Calculated properties

We ran r²SCAN on IrZnAsO6 in P-31c, trigonal and found that its magnitude of e²qQ/h at the As site is 22.2 MHz, its highest ν_NQR(As) is 11.1 MHz, its EFG V_zz (O) is -10.0 ×10²¹ V/m², its EFG asymmetry parameter η at the O site is 0.45, its magnitude of e²qQ/h at the O site is 6.19 MHz and its highest ν_NQR(O) is 1.79 MHz.
When PtPd6Li in Fm-3m, cubic is calculated with r²SCAN, the magnetization is 0.11 T and the spin polarization at E_F is -5 %.
When V4SiTe8 in F-43m, cubic is calculated with r2SCAN+rVV10, the mean atoms-in-molecules (AIM) charge on V is 1.13 e, the mean atoms-in-molecules (AIM) charge on Si is 0.62 e and the mean atoms-in-molecules (AIM) charge on Te is -0.64 e.
We ran r2SCAN with spin–orbit coupling on TaCu2RbTe4 in Ama2, orthorhombic and found that its SOC-induced valence-band spin splitting is 10 meV, its linear-in-k valence-band spin-splitting parameter is 0.32 eV Å, its spin splitting of the conduction band is 70 meV and its conduction-band spin-splitting coefficient α is 0.33 eV Å.
We ran r²SCAN on Rb3TlCr2O8 in P-3m1 and found that its EFG V_zz (Tl) is -7.51 ×10²¹ V/m², its EFG asymmetry parameter η at the Tl site is 0.00, its EFG V_zz (Cr) is -1.15 ×10²¹ V/m², its EFG asymmetry parameter η at the Cr site is 0.00, its magnitude of e²qQ/h at the Cr site is 4.16 MHz and its highest ν_NQR(Cr) is 2.08 MHz.
We ran r2SCAN+rVV10 on Ba2Sb2As in Immm, orthorhombic and found that its mean atoms-in-molecules (AIM) charge on Ba is 1.26 e, its mean atoms-in-molecules (AIM) charge on Sb is -0.88 e and its mean atoms-in-molecules (AIM) charge on As is -0.76 e.
When NpCa3O6 in R-3, rhombohedral is calculated with r2SCAN+U, the convex hull distance ΔE_hull is 0.0 meV atom⁻¹ and the density ρ is 4.99 g/cm^3.
When CaLa3Y2Se6 in C2/m is calculated with r2SCAN+rVV10, the EFG V_zz (Ca) is -0.18 ×10²¹ V/m², the EFG asymmetry parameter η at the Ca site is 0.92, the magnitude of e²qQ/h at the Ca site is 0.179 MHz, the highest ν_NQR(Ca) is 0.035 MHz, the EFG V_zz (Y) is 0.41 ×10²¹ V/m² and the EFG asymmetry parameter η at the Y site is 0.38.
We ran r²SCAN on PtCaAs in I4_1md, tetragonal and found that its Ca 3d partial density of states at the Fermi level per eV per Ca atom is 0.15, its Pt 5d partial density of states at the Fermi level per eV per Pt atom is 0.27, its As 4s partial density of states at the Fermi level per eV per As atom is 0.021 and its As 4p partial density of states at the Fermi level per eV per As atom is 0.37.
We ran r2SCAN+rVV10 on CaAg2Rb3Cl9 in P-3m1, trigonal and found that its intensity reflection coefficient at 450 nm is 1 %, its intensity reflection coefficient at 550 nm is 10 %, its intensity reflection coefficient at 633 nm is 8 % and its intensity reflection coefficient at 650 nm is 11 %.
When SrCa3Mn3TiO12 in Amm2 is calculated with HSE, the largest absolute integrated magnetization in any Mn atomic sphere is 2.52 Bohr magnetons.
We ran r²SCAN on In3Cu3Ba in Pmmn, orthorhombic and found that its bare plasma frequency ω_pl is 4.01 eV, its rms electron group velocity at E_F is 6.06 ×10⁵ m/s, its λ × ρ_0 is 20.0 ×10⁻¹⁶ Ω m², its smallest intraband plasma frequency is 3.03 eV, its max. plasma freq. is 4.94 eV and its resistivity × MFP along the best axis is 12.9 ×10⁻¹⁶ Ω m².
We ran r²SCAN on SnGa3Ru4 in P4/mmm, tetragonal and found that its Ru 4d partial density of states at the Fermi level per eV per Ru atom is 1.36, its Ga 4s partial density of states at the Fermi level per eV per Ga atom is 0.035, its Ga 4p partial density of states at the Fermi level per eV per Ga atom is 0.13, its Sn 5s partial density of states at the Fermi level per eV per Sn atom is 0.034 and its Sn 5p partial density of states at the Fermi level per eV per Sn atom is 0.12.
When ScBi2K3Te6 in C2/m, monoclinic is calculated with r2SCAN+rVV10 shifted to the HSE06 gap, the refractive index at 589 nm normal to the ab plane is 3.15, the refractive index along the a axis at 589 nm is 4.46 and the refractive index along the b axis at 589 nm is 4.50.
When IST in Immm, orthorhombic is calculated with r2SCAN+rVV10, the electronic DOS at the Fermi energy is 0.27 per eV per atom.
We ran r2SCAN+rVV10 on Cs3Pb2I4Cl3 in Imm2 and found that its mean Bader atomic volume of cesium is 42.1 Å³, its mean Bader atomic volume of lead is 24.4 Å³, its mean Bader atomic volume of iodine is 57.3 Å³ and its mean Bader atomic volume of chlorine is 35.4 Å³.